DFT results

At the HISS level, single hydrogen atom at an oxygen vacancy site in amorphous In-Ga-Zn oxide, cation ratio In:Ga:Zn = 1:1:4 (remark: a learned potential made the glass; not checked against measurements) shows a standard deviation over sites of the reaction energy per H for filling the vacancy from H2 gas, charge state 0 empty and +1 filled, Fermi level at the CBM of 0.23 eV and a standard deviation over sites of the reaction energy per H for filling the vacancy from H2 gas, charge state +2 empty and +1 filled, Fermi level at the CBM of 0.32 eV.
At the HISS level, an O vacancy holding two H in amorphous Ga-Zn oxide (Ga:Zn = 5:1) (remark: a learned potential made the glass; not checked against measurements) shows a standard deviation over sites of the reaction energy per H for filling the vacancy from H2 gas, charge state 0 empty and 0 filled, Fermi level at the CBM of 0.33 eV and a standard deviation over sites of the reaction energy per H for filling the vacancy from H2 gas, charge state +2 empty and 0 filled, Fermi level at the CBM of 0.39 eV.
At the DD-PBE0 level, single hydrogen atom at an oxygen vacancy site in amorphous In-Ga-Zn oxide, cation ratio In:Ga:Zn = 4:2:3 (remark: a learned potential made the glass; not checked against measurements) shows a standard deviation over sites of the reaction energy per H for filling the vacancy from H2 gas, charge state 0 empty and +1 filled, Fermi level at the CBM of 0.32 eV and a standard deviation over sites of the reaction energy per H for filling the vacancy from H2 gas, charge state +2 empty and +1 filled, Fermi level at the CBM of 0.32 eV.
At the r2SCAN meta-GGA level, single hydrogen atom at an oxygen vacancy site in amorphous In-Ga-Zn oxide, cation ratio In:Ga:Zn = 1:3:6 (remark: a learned potential made the glass; not checked against measurements) shows a standard deviation over sites of the reaction energy per H for filling the vacancy from H2 gas, charge state 0 empty and +1 filled, Fermi level at the CBM of 0.26 eV and a standard deviation over sites of the reaction energy per H for filling the vacancy from H2 gas, charge state +2 empty and +1 filled, Fermi level at the CBM of 0.43 eV.
According to r2SCAN meta-GGA, a substitutional H on an O site in amorphous gallium zinc oxide (Ga/Zn = 1/2) (remark: a learned potential made the glass; not checked against measurements) has a standard deviation over sites of the reaction energy per H for filling the vacancy from H2 gas, charge state 0 empty and +1 filled, Fermi level at the CBM of 0.25 eV and a standard deviation over sites of the reaction energy per H for filling the vacancy from H2 gas, charge state +2 empty and +1 filled, Fermi level at the CBM of 0.35 eV.
At the r2SCAN meta-GGA level, an O vacancy holding two H in amorphous Ga-Zn oxide (Ga:Zn = 1:5) (remark: a learned potential made the glass; not checked against measurements) shows a standard deviation over sites of the reaction energy per H for filling the vacancy from H2 gas, charge state 0 empty and 0 filled, Fermi level at the CBM of 0.27 eV and a standard deviation over sites of the reaction energy per H for filling the vacancy from H2 gas, charge state +2 empty and 0 filled, Fermi level at the CBM of 0.36 eV.
According to DD-PBE0, an O vacancy that has trapped two H in amorphous In–Ga–Zn oxide of composition In:Ga:Zn = 3:1:1 (remark: a learned potential made the glass; not checked against measurements) has a standard deviation over sites of the reaction energy per H for filling the vacancy from H2 gas, charge state 0 empty and 0 filled, Fermi level at the CBM of 0.19 eV and a standard deviation over sites of the reaction energy per H for filling the vacancy from H2 gas, charge state +2 empty and 0 filled, Fermi level at the CBM of 0.38 eV.
According to r2SCAN meta-GGA, an O vacancy holding two H in amorphous Ga-Zn oxide (Ga:Zn = 2:1) (remark: a learned potential made the glass; not checked against measurements) has a standard deviation over sites of the reaction energy per H for filling the vacancy from H2 gas, charge state 0 empty and 0 filled, Fermi level at the CBM of 0.11 eV and a standard deviation over sites of the reaction energy per H for filling the vacancy from H2 gas, charge state +2 empty and 0 filled, Fermi level at the CBM of 0.20 eV.
At the HISS level, an O vacancy that has trapped two H in amorphous In–Ga–Zn oxide of composition In:Ga:Zn = 4:1:1 (remark: a learned potential made the glass; not checked against measurements) shows a standard deviation over sites of the reaction energy per H for filling the vacancy from H2 gas, charge state +2 empty and 0 filled, Fermi level at the CBM of 0.33 eV.
At the r2SCAN meta-GGA level, a doubly H-occupied O vacancy in amorphous In2O3 (remark: a learned potential made the glass; not checked against measurements) shows a standard deviation over sites of the reaction energy per H for filling the vacancy from H2 gas, charge state 0 empty and 0 filled, Fermi level at the CBM of 0.22 eV and a standard deviation over sites of the reaction energy per H for filling the vacancy from H2 gas, charge state +2 empty and 0 filled, Fermi level at the CBM of 0.29 eV.
According to r2SCAN meta-GGA, an O vacancy that has trapped two H in amorphous In–Ga–Zn oxide of composition In:Ga:Zn = 1:3:2 (remark: a learned potential made the glass; not checked against measurements) has a standard deviation over sites of the reaction energy per H for filling the vacancy from H2 gas, charge state 0 empty and 0 filled, Fermi level at the CBM of 0.08 eV and a standard deviation over sites of the reaction energy per H for filling the vacancy from H2 gas, charge state +2 empty and 0 filled, Fermi level at the CBM of 0.29 eV.
At the HISS level, an O vacancy holding one H in amorphous In-Ga-Zn oxide (In:Ga:Zn = 1:4:1) (remark: a learned potential made the glass; not checked against measurements) shows a standard deviation over sites of the reaction energy per H for filling the vacancy from H2 gas, charge state 0 empty and +1 filled, Fermi level at the CBM of 0.45 eV and a standard deviation over sites of the reaction energy per H for filling the vacancy from H2 gas, charge state +2 empty and +1 filled, Fermi level at the CBM of 0.46 eV.
According to HISS, single hydrogen atom at an oxygen vacancy site in amorphous In-Ga-Zn oxide, cation ratio In:Ga:Zn = 1:2:1 (remark: a learned potential made the glass; not checked against measurements) has a standard deviation over sites of the reaction energy per H for filling the vacancy from H2 gas, charge state 0 empty and +1 filled, Fermi level at the CBM of 0.37 eV and a standard deviation over sites of the reaction energy per H for filling the vacancy from H2 gas, charge state +2 empty and +1 filled, Fermi level at the CBM of 0.55 eV.
At the HSE06 (relaxed in HSE06) level, single hydrogen atom at an oxygen vacancy site in amorphous In-Ga-Zn oxide, cation ratio In:Ga:Zn = 2:1:3 (remark: a learned potential made the glass; not checked against measurements) shows a standard deviation over sites of the reaction energy per H for filling the vacancy from H2 gas, charge state 0 empty and +1 filled, Fermi level at the CBM of 0.47 eV and a standard deviation over sites of the reaction energy per H for filling the vacancy from H2 gas, charge state +2 empty and +1 filled, Fermi level at the CBM of 0.44 eV.
According to DD-PBE0, an O vacancy that has trapped two H in amorphous In–Ga–Zn oxide of composition In:Ga:Zn = 2:3:1 (remark: a learned potential made the glass; not checked against measurements) has a standard deviation over sites of the reaction energy per H for filling the vacancy from H2 gas, charge state 0 empty and 0 filled, Fermi level at the CBM of 0.18 eV and a standard deviation over sites of the reaction energy per H for filling the vacancy from H2 gas, charge state +2 empty and 0 filled, Fermi level at the CBM of 0.44 eV.
At the HSE06 (relaxed in HSE06) level, an O vacancy holding one H in amorphous Ga-Zn oxide (Ga:Zn = 1:1) (remark: a learned potential made the glass; not checked against measurements) shows a standard deviation over sites of the reaction energy per H for filling the vacancy from H2 gas, charge state 0 empty and +1 filled, Fermi level at the CBM of 0.28 eV and a standard deviation over sites of the reaction energy per H for filling the vacancy from H2 gas, charge state +2 empty and +1 filled, Fermi level at the CBM of 0.56 eV.